{"compound": "α-Ta5Si3", "system": "isolated Pt impurity", "method": "DFT (r2SCAN)", "E_sol(Pt) [eV]": -0.60, "E_sol(Pt) at the solubility limit [eV]": 0.40, "ΔV_rel(Pt) [Å3]": 3.2}
{"compound": "Cs3CaCu4(SO4)8", "space_group": "P1, no. 1", "method": "r2SCAN+U", "remark": "the magnetic order is undecided", "maximum on-site magnetic moment [Bohr magnetons]": 1.03, "μ_0M [T]": 0.05, "energy advantage of parallel spin alignment over the best alternative arrangement [meV per magnetic atom]": -2}